Simulation summary

HSE06 hybrid DFT predicts that lanthanum-site cobalt in A-type La₂O₃ (charge 0, spin 2, about Cs symmetry, nucleus: Co with 4 O at 1.83 to 1.95 Å, part of the defect and with the most spin) (remark: transition-metal guests' couplings missed their lab check; the orbital term is left out, and may be large) has an isotropic ⁵⁹Co hyperfine coupling a of -120 MHz and an axial ⁵⁹Co hyperfine coupling b (A∥ = a + 2b) of 45.7 MHz.
r2SCAN on HSE06 geometries predicts that aluminum-site cobalt in Al1 N1 (charge +1, spin 5/2, about C3v symmetry, nucleus: Co with 4 N at 1.90 Å, part of the defect and with the most spin) (remark: transition-metal guests' couplings missed their lab check; the orbital term is left out, and may be large; in a test radical the isotropic part was over 25% off the all-electron value) has an isotropic ⁵⁹Co hyperfine coupling a of -106 MHz and an axial ⁵⁹Co hyperfine coupling b (A∥ = a + 2b) of 0.58 MHz.
PBEsol on HSE06 geometries gives tin-site cobalt in rutile SnO₂ (P4₂/mnm) (charge 0, spin 1/2, about D2h symmetry, nucleus: Co with 6 O at 1.91 to 1.93 Å, part of the defect and with the most spin) (remark: transition-metal guests' couplings missed their lab check; the orbital term is left out, and may be large) an isotropic ⁵⁹Co hyperfine coupling a of -113 MHz and an axial ⁵⁹Co hyperfine coupling b (A∥ = a + 2b) of -135 MHz.